## bilayer of H-MoSTe (Te-Mo-S from the bottom) on WSe2 in AbA BcB stacking, anion positions in capital letters, lowest plane first, strained to remove the lattice mismatch
rev-vdW-DF2 results
remark: not checked against measurements
VBM relative to the vacuum level above: -6.168 eV
conduction band edge with respect to the vacuum level above the slab: -5.240 eV

## hydroxylated (0001) surface of α-Al2O3 at a bridging OH coverage of 15.3 nm⁻², band of the O-H stretch of hydrogen-bonded OH bonded to two Al and Mo (the higher in wavenumber of 2 such; one mode per cell) at the reacting site after the step O-H* + MoOCl4 → O-MoOCl3* + HCl, 1.4 nm² per periodic cell
DFT-PBEsol results
remark: not checked against measurements; the product may have lower forms
infrared band strength per cell for out-of-plane polarisation: 3.8 km/mol